Computed values

At the HSE06 level, Ag2PbBr4 in C2/m shows a calculated smallest direct gap of 3.768 eV.

At the PBEsol level, ZrTi2Ni3Si3 in #156 shows a volume of 15 Å³/atom.

At the PBEsol level, RbFeF6 in R-3m (on the lattice of RbRuF6) shows a largest spin moment on one atom of 2.243 μB.

At the PET-MAD-S 1.6 (machine-learned potential) level, InAl2N3 in #119 (-1.5% [110] uniaxial strain) shows an energy relative to the unstrained cell of 1.350 meV/atom and a uniaxial stress, positive in tension of -2.357 GPa.

At the PBEsol level, BaCF in #12 (under biaxial strain of +2.4% in the (001) plane) shows a volume of 21 Å³/atom.

According to SevenNet-l3i5 (machine-learned potential), Hf3Nb5Ru4 in #139 (-1% [001] uniaxial strain) (remark: without LO-TO splitting) has a highest zone-center phonon of 167 cm-1.

According to MACE-MPA-0+D3(BJ) (machine-learned potential), ZnGa2SnN4 in I-4 has a shear modulus (Hill average) of 79.61 GPa, a Young's modulus (Hill average) of 204.0 GPa, an elastic constant C11 of 213.9 GPa, an elastic constant C12 of 128.0 GPa, an elastic constant C13 of 126.7 GPa and an elastic constant C33 of 209.3 GPa.

At the PBEsol level, MgHg4Se4Te in #119 (under biaxial strain of +2.4% in the (001) plane) (remark: without LO-TO splitting) shows a highest zone-center phonon of 269 cm-1.

According to LDA, As2O2Se in #139 has a density of states within about 0.2 eV of the Fermi level of 0.069 states/eV per atom.

At the SOGGA level, CsMgH2F in #123 shows a hole mass (harmonic mean over directions) of 0.532 m_e, a shear modulus (Hill average) of 34.64 GPa, a Young's modulus (Hill average) of 82.68 GPa, an elastic constant C11 of 68.45 GPa and an elastic constant C12 of 27.72 GPa.

According to PBEsol, Mg3Y in #221 has a lowest optical phonon at the zone centre (negative if imaginary) of 160.2 cm⁻¹.

According to r2SCAN+D4, MgBe4S2Se3 in #44 has an electron effective mass of 0.41 m_e.

According to PET-MAD-S 1.6+D3(BJ) (machine-learned potential), LaLuV2O8 in #119 has a volume of 14 Å³/atom.

At the HSE06 level, Sc2ZrIn in #123 shows a volume of 23 Å³/atom.

At the PBEsol level, Nb3MoW2Ru3Ni3 in #2 shows a bulk modulus of 264 GPa.

According to PBEsol, Rh10ZnCd in #139 has a formation energy of 0.0 eV/atom.

At the PBEsol level, Fr2NbOF5 in #107 shows a formation energy of -3.0 eV/atom.

According to MACE-MPA-0 (machine-learned potential), NbVTa2 in Fm-3m has a bulk modulus of 177 GPa.

At the LDA level, Hg4SSeTe2 in #38 (remark: without LO-TO splitting) shows a highest zone-center phonon of 237 cm-1.

At the vdW-DF level, BaMg2AgZn in #107 shows a density of states within about 0.2 eV of the Fermi level of 0.696 states/eV per atom.

According to HSE06, AgCuCdSnSeS3 in #1 (under biaxial strain of +3% in the (010) plane) has a volume of 24 Å³/atom.

According to PBEsol, AuCuF6 in R-3 (remark: without LO-TO splitting) has a highest zone-center phonon of 546 cm-1.

According to MACE-MPA-0+D3(BJ) (machine-learned potential), InGa5P6 in #156 has a volume of 21 Å³/atom.

According to N12-SX, zinc-blende GaAs (+3.6% strain along [111], no Poisson relaxation) has a calculated band gap of 1.0 eV. As measured, unstrained GaAs (F-43m) has a band gap of 1.4 eV (300 K).